Simulation summary

rock-salt SrO (space group Fm-3m) | r²SCAN0 | highest zone-center phonon frequency with LO-TO splitting: 489 cm⁻¹ | zone-center LO phonon frequency: 489 cm⁻¹; vs experiment: zone-centre LO phonon = 487 cm⁻¹ (approximate, from high-frequency cut-off, second-order Raman)
Cs2AgBiBr6 (space group Fm-3m) | r²SCAN+rVV10, harmonic | highest zone-center phonon frequency with LO-TO splitting: 182 cm⁻¹
hexagonal close-packed Mg | BEEF-vdW (remark: the same as without the splitting, since it has no polar mode) | highest zone-center phonon frequency with LO-TO splitting: 234 cm⁻¹
griceite (LiF) | B3LYP | highest zone-center phonon frequency with LO-TO splitting: 641 cm⁻¹ | zone-center LO phonon frequency: 641 cm⁻¹; vs experiment: zone-centre LO phonon = 663 cm⁻¹ (rock-salt, far-IR reflectance)